Calculations on the Σ59 (7-13)[11-2] symmetric tilt grain boundary in CsCl-type RuAl with r²SCAN yield a closest Al-Al approach of 2.55 angstrom, a d_min(Al-Ru) of 2.38 angstrom and a closest Ru-Ru approach of 2.30 angstrom.

With r²SCAN, we obtain for the migration of a substitutional W impurity atom into a neighboring V_Rh in rhodium metal (Rh) in #225 (migration path of 2.69 Å, initial-to-final site vector (0, 0.5, 0.5) in crystal coordinates) (remark: not checked against measurements) a migration energy E_m of 2.39 eV.

With HSE06+rVV10 on r²SCAN+rVV10 geometries, we obtain for Pb (single atom) / free-standing pristine 1L 1T-HfSe2 (remark: not checked against measurements; may not be converged; assumes that the spin changes freely) an energy barrier for passing through the monolayer from the landing site of 4.00 eV.

With LAK on r²SCAN geometries, we obtain for an O atom (bonded to 3 In and 1 Zn at 2.10 to 2.28 Å) (the lower in coupling of 2 such) in non-crystalline In-Zn oxide of metal composition In:Zn = 1:1 (defect-free quenched configuration #1) (remark: such values missed their lab check; a learned potential made the glass; the sign means little, as η is near 1) a ¹⁷O quadrupole coupling constant (C_Q) of -2.02 MHz.

Calculations on the CNH2_ad → NH2_ad + C_ad step on the Al-terminated γ-TiAl(110) slab with r²SCAN+rVV10//rev-vdW-DF2 (remark: the same calculation in rev-vdW-DF2 missed its lab check; the slab's lower magnetic state isn't used) yield an E_TS − E_IS, with the adsorbed reactant as initial state of 0.73 eV.

Calculations on the solute Mn on the (100) surface of Cu in Fm-3m (unreconstructed, with the step along [011], on the vicinal (9 -1 1) surface with terraces 11.4 Å wide, one Mn per 7.6 Å of step, with Mn as an adatom on the terrace) with GGA-PBEsol (remark: converged only to about 0.04 eV) yield a work function minus that of the bare surface of -0.43 eV.

Calculations on an O vacancy with added Cl near the interface of amorphous Al2O3 on bixbyite In2O3(001) (4.7 Å into the bixbyite In2O3 from interface 1) with HSE (remark: one site in one model) yield a net spin magnetic moment in charge state +1 of 0.00 μ_B, a shortest bond length of the Cl atom, to In, charge state +1 of 2.428 angstrom and a partial charge of the chlorine atom from intrinsic atomic orbitals, charge state +1 of -0.06 e.

Calculations on lanthanum-doped TiO2 anatase with interstitial hydrogen (1 La in place of Ti and 1 H_int in 8 formula units) (lowest-energy configuration in the search, zero-stress geometry, symmetry P1, a ≤ b along the parent anatase axes, single-domain crystal at constant strain, 0 K) with r²SCAN+rVV10 with PBEsol's Born charges and ε∞ (remark: this method missed its lab check; the cell is polar, so this may be a frozen ferroelectric's response) yield a dielectric constant along a between fields of ±1 MV/cm of 50.4, an induced polarization along the a axis at 1 MV/cm for the stiffer field polarity of 4.23 μC cm⁻², a W_st (1 MV/cm, E ∥ a, stiffer sense) of 2.03 J/cm³, an a-axis polarisation induced by a field of 1 MV/cm in the more polarisable sense of 4.52 μC cm⁻² and a dielectric energy density under 1 MV/cm applied in the more polarizable sense along a of 2.20 J/cm³.

With r²SCAN+rVV10, we obtain for a free-standing (111) slab of monoclinic (P21/c) HfO2 with 3 cation layers (with 4 adsorbed H2O per face in a 49 Å² surface unit cell) (remark: not checked against measurements) a relative energy (references: bulk monoclinic P21/c and free H2O, 0 K) of -82.7 meV per cation.

Calculations on a surface O atom (bonded to 2 Ga, and to Cl of the adsorbate; 0.3 Å below the adsorbate-free surface's top heavy atom) beside intact adsorbed Cl2 on bare amorphous InGaZnO4 (coverage 0.86 per nm²) with r²SCAN on r²SCAN+rVV10 geometries (remark: one small patch, and a learned potential made the glass; partly dissociated, with a bond stretched by over 18%; at best metastable, as a reacted form is lower) yield a ground-state QTAIM charge of O of -0.94 e and an O Bader charge (core-hole state, incl. hole charge) of -0.66 e.

Calculations on gaseous ReBr3 (name: rhenium tribromide) with CCSD(T)//ωB97X-D3(BJ) (remark: not checked against measurements) yield an IP_vert of 8.47 eV, an adiabatic ionisation energy of 8.03 eV, a vertical electron affinity of 2.56 eV, an EA (adiabatic) of 2.68 eV and an anion VDE of 3.08 eV.

Calculations on Al on Hf's site in a stack of monoclinic HfO2(010) between Mo(110) electrodes (distance to the outermost electrode plane 2.9 Å, interface 1, neighbours: 1 Mo, 5 O, sheet density 9.4×10¹³ cm⁻²) with LAK (remark: one site in one model; includes another atom's leaving its site; not checked against measurements) yield a formation energy at the Fermi level of the electrode, with fcc Al and hcp Hf as reservoirs of 1.22 eV.

Calculations on one CH4 molecule in organosilicate glass (SiCOH) with CH3/Si = 1/3 (Si30C10O55H30 model) with transition-state theory on PBE0-D3(BJ) on r²SCAN+rVV10 geometries (remark: not checked against measurements; the glass is a bond-switching model; uncertain by an order of magnitude or more; a real film may be far more permeable; in some cells a lower path may be missing) yield a dilute-gas permeability at 25 °C (log10 of the value in mol/(m s Pa), median of 5 cells) of -25.6, a dilute-gas permeability at 200 °C (log10 of the value in mol/(m s Pa), median of 5 cells) of -21.5 and a dilute-gas permeability at 400 °C (log10 of the value in mol/(m s Pa), median of 5 cells) of -19.3.

Calculations on gaseous SnMe3(CF3)⁻ (doublet, anion of: trimethyl(trifluoromethyl)tin) with ωB97X-D3(BJ) (remark: the ion is at best metastable) yield a vibrational zero-point energy of 3.210 eV.

Calculations on cyclo[C(C(CH3)2)CH(O)CHC(CH2)CHCH]* on Ru(0001) with rev-vdW-DF2 yield an adsorbate net charge from Bader charge analysis of -1.04 e, a ΔΦ (after minus before adsorption) at one adsorbate per 1.59 nm² of -0.75 eV and an upper end of the adsorbate's harmonic vibrational spectrum of 3044 cm-1.

Calculations on gaseous AlH(NMe2)2 (name: bis(dimethylamido)hydridoaluminium) with B2GP-PLYP-D3(BJ)//ωB97X-D3(BJ) yield an IP_vert of 7.87 eV.

With GGA-PBEsol, we obtain for Ge-doped wurtzite Zn0.67Mg0.33O with Ge on 2.08% of cation sites and charge-compensating vacancies on 2.08% of cation sites (zero stress, single Zn30Mg16GeO48 SQS, homogeneous polarization switching via the nonpolar h-BN-like phase) (remark: the same calculation in r2SCAN+rVV10 missed its lab check; real films switch at far lower fields) a theoretical intrinsic coercivity from the steepest slope of the polarization-reversal path, forward of 11.5 MV/cm and an intrinsic switching field from the maximum slope of the energy path, backward of 8.2 MV/cm.

Calculations on Mo(110) with one Mo atom 4.4 Å below the surface replaced by Rh with rev-vdW-DF2 yield a z(Rh) − z(top atoms of clean surface) of -4.38 angstrom, an off-site displacement of Rh of 0.01 angstrom, a shortest d(Rh–Mo) of 2.76 angstrom, a Bader charge on Rh of -0.86 e and a maximum host-atom displacement of 0.06 angstrom.

With HSE, we obtain for amorphous indium gallium oxide (In:Ga = 1:5 in atomic ratio) with interstitial oxygen (site that forms a peroxide in charge state 0, with one O bonded to Ga at 1.85 and 2.34 Å and the other to Ga at 1.96 Å and In at 2.18 Å) (remark: a learned potential made the glass; not checked against measurements, and a related check on crystals missed; the RPA puts such levels lower in energy; one site in one model; includes a lasting rearrangement of the glass) a transition level (0/-2) below E_c of 1.49 eV.

With r²SCAN+rVV10, we obtain for the reaction O-H* + AlMe2Cl → O-AlMeCl* + CH4 (first ligand exchange) on hydroxylated hexagonal La2O3(0001) surface with 10.0 OH/nm² (1.20 nm² simulation cell) (remark: not checked against measurements) a binding energy before reaction (negative if bound) of -2.82 eV, a reaction energy ΔE, separated reactants → separated products of -3.73 eV, a reaction energy from separated reactants to adsorbed products, before desorption of -3.94 eV and an energy required to desorb the gaseous product of 0.20 eV.

With rev-vdW-DF2, we obtain for interstitial Se inside the layer in free-standing monolayer InSe (remark: its spin or shape changed in this method; not checked against measurements) a binding energy of the free neutral atom to the sheet (positive if bound) of 2.63 eV.

Calculations on polar orthorhombic (Pca21) HfO2 with Pb on 3.12% of the cation sites and compensating vacancies on 1.56% of the O sites (stress-free, one quasi-random Hf31PbO63 cell) with HSE yield a direction-averaged clamped-strain static permittivity of 21.4, an ε_a at fixed strain (static, long axis) of 19.2, a clamped static relative permittivity along b of 22.4 and a static dielectric constant along the polar c axis at fixed strain of 22.6.

With LDA on r²SCAN+rVV10 geometries, we obtain for N-doped 180° (100) domain wall (N on the O site) in the polar orthorhombic Pca2_1 phase of Hf0.5Zr0.5O2 (cations ordered in alternating (001) layers, wall conserving the tetragonal pattern and polar-layer registry, q = -1 defect on a 3-coordinate O site, (0.25, 0.75, 0.25) in the paraelectric parent cell, one per 51 Å² of wall, switching path with O inside its cation tetrahedron throughout) (remark: not checked against measurements; depends on the cell's width) a domain-wall propagation barrier in the absence of the defect, at equal wall area of 0.293 eV.

Calculations on the reaction Si-H* + aniline → Si-NHPh* + H2 on Si0.5Ge0.5(100)-(2×1), with one H on each dimer atom (1.22 nm² cell) with HSE06-D3(BJ)//r²SCAN+rVV10 (remark: r2SCAN+rVV10 missed its lab check on barriers; one random arrangement of the alloy) yield an activation energy from the adsorbed state of 1.65 eV and an E_TS − E(separated reactants) of 1.14 eV.